{"formula": "CdHg3Zn4S8", "sg": "P3m1", "case": "gallium-for-zinc substitution (site 2 of 4), on 1 of 12 sublattice sites", "xc": "GGA-PBEsol", "substitution energy [eV]": 1.1}
{"formula": "ScGaO3", "sg": "R3", "xc": "DSH", "computed width of the largest electronic gap close to EF [eV]": 7.095, "computed electronic gap between occupied and empty levels [eV]": 7.095}
{"formula": "Ti4RuAg", "sg": "P4/mmm", "xc": "PET-OMAD-S (machine-learned potential)", "elastic constant C44 [GPa]": 77.76, "Poisson's ratio (Voigt–Reuss–Hill average)": 0.292, "vL (polycrystal) [km/s]": 5.530, "S-wave velocity of the polycrystalline material [km/s]": 2.996, "Debye temperature from elastic constants [K]": 397.1}
{"formula": "ScCo4Sb2", "sg": "P42/mnm", "case": "(100) facet, 3.6 Å thick", "xc": "HSE", "computed electronic band gap [eV]": 0.0}